We ran HSE06@PBE on Te3MoO12 (space group R-3, #148) and found that its calculated VBM–CBM gap is 3.2 eV.

When MoSeTe (space group P3m1) (+0.75% biaxial strain in the (0001) plane) is calculated with LDA, the calculated VBM–CBM gap is 0.4 eV.